Computed values

SnGe7 (P-43m), (100) surface plane by r2SCAN+rVV10 → specific surface energy 1.13 J/m2
Tm2RhGe2 (C2/m), (001) surface by r²SCAN → specific surface energy 1.25 J/m2
MgHfS2 (P63/mmc), (0001) surface plane by r²SCAN (remark: may be polar) → specific surface energy 1.25 J/m2
Tl3AgI4 (Pmmn), (110) surface plane by r2SCAN+rVV10 → specific surface energy 0.27 J/m2
La2Si (I4/mcm), (211) surface plane by r²SCAN → specific surface energy 0.80 J/m2
La6NiW2O13Cl5 (P-1), (1-10) surface plane by r2SCAN+rVV10 → specific surface energy 0.78 J/m2
Sr3Ge2Te6 (R-3c), (0001) surface plane by r²SCAN → specific surface energy 0.26 J/m2
Mg2FeIr5B2 (P4/mbm), (310) surface plane by r²SCAN → specific surface energy 2.37 J/m2
LuRhO3 perovskite, (110) surface plane by r²SCAN → specific surface energy 2.07 J/m2
LaInSe (P4/nmm), (111) surface plane by r2SCAN+rVV10 → specific surface energy 0.73 J/m2
LuScTi4Ni8Pd10 (P4/mmm), (110) surface plane, no spin by r²SCAN → specific surface energy 2.13 J/m2
CdSiP2 (P41212), (100) surface plane by r2SCAN+rVV10 → specific surface energy 0.64 J/m2
HfPt5Al (P4/mmm), (111) surface plane by r²SCAN → specific surface energy 2.12 J/m2
KY3O4F2 (P-3m1), (0001) surface by r2SCAN+rVV10 (remark: may be polar) → specific surface energy 1.50 J/m2
NaSnN (P63mc), (10-11) surface by r2SCAN+rVV10 (remark: may be polar) → specific surface energy 1.01 J/m2
Ge3Si5B20 (P1), (11-1) surface plane by r²SCAN (remark: may be polar) → specific surface energy 2.36 J/m2